TaW3Ni2 in Fmm2, orthorhombic | r²SCAN | mean distance from Ta to its 15 nearest neighbours: 2.908 Å
TaWNi in Ima2 | r²SCAN | mean distance from Ta to its 15 nearest neighbours: 2.933 Å